{"formula": "amorphous phase of GeSe2", "case": "reaction Ge-Se + NH3 → Ge-NH2 + H-Se of one molecule with one Ge-Se bond, at one 2.37 Å bond picked for a low transition state, with the attacked Ge bonded to 4 Se, and the leaving Se to 2 Ge at an angle of 101° to the bond, with the molecule beside it, before it reacts", "xc": "r2SCAN+rVV10", "remark": "a learned potential made the glass", "QTAIM charge of the attacked Ge center [e]": 1.14, "leaving Se Bader charge [e]": -0.50, "partial charge (Bader) on the molecule's N [e]": -1.27, "Bader effective charge of the H atom that undergoes transfer [e]": 0.44}